Within r2SCAN, Cs2TiO3 (Cmce) (temperature: 300) is found to have a lattice contribution to the thermal conductivity at room temperature, maximized over direction (Boltzmann equation, r2SCAN functional) of 1.62 W/m·K, a κL (avg., isotopically pure, 300 K, r2SCAN-BTE) of 0.98 W/m·K, a four-phonon scattering fraction for heat-carrying modes at room temperature from the Boltzmann transport equation with r2SCAN of 21.1 %, a Λ at κ_cum/κL = 0.5 (r2SCAN phonon BTE, 300 K) of 3.3 nm, a r2SCAN-BTE κl ∥ a at room temperature of 1.62 W/m·K and a lattice thermal conductivity along the b axis at room temperature (BTE, r2SCAN) of 0.61 W/m·K.

Within r2SCAN, Ag2CuTaTe4 (P-42m) (temperature: 300) is found to have a lattice contribution to the thermal conductivity at room temperature, maximized over direction (Boltzmann equation, r2SCAN functional) of 3.19 W/m·K, a κL (avg., isotopically pure, 300 K, r2SCAN-BTE) of 2.67 W/m·K, a four-phonon scattering fraction for heat-carrying modes at room temperature from the Boltzmann transport equation with r2SCAN of 15.9 %, a Λ at κ_cum/κL = 0.5 (r2SCAN phonon BTE, 300 K) of 116.9 nm, a r2SCAN-BTE κl ∥ a at room temperature of 2.38 W/m·K and a lattice thermal conductivity along the b axis at room temperature (BTE, r2SCAN) of 2.38 W/m·K.